{"formula": "4H-SiC", "case": "pair made of a missing silicon atom and a magnesium atom occupying a silicon lattice site, both on k sites of Si, spin moment 1 μB in charge state +1 and 0 μB in charge state 0", "xc": "HSE", "remark": "the spin is unsure; may be a broken-symmetry spin state; the same atoms are lower as another defect; such values missed their lab check", "0 K emission peak width (FWHM) for capture of a CBM electron by the +1 charge state [eV]": 0.41}
{"formula": "c-Si", "case": "pair made of a sulfur substitutional and a germanium substitutional, overall spin moment 0 μB when the defect charge is +2, 1 μB when it is +1", "xc": "r²SCAN", "remark": "such values missed their lab check", "0 K emission peak width (FWHM) for capture of a CBM electron by the +2 charge state [eV]": 0.04}
{"formula": "m-HfO2", "case": "pair made of a titanium atom occupying a hafnium lattice site and a fluorine atom occupying an oxygen lattice site, O site in a shell of 3 Hf, mean radius 2.08 Å, charge states +1 and 0 with net moments of 0 μB and 1 μB respectively, the 0 state being metastable", "xc": "r²SCAN", "remark": "the host also self-traps holes; such values missed their lab check", "PL FWHM (0 K, hole capture, initial charge 0) [eV]": 0.53}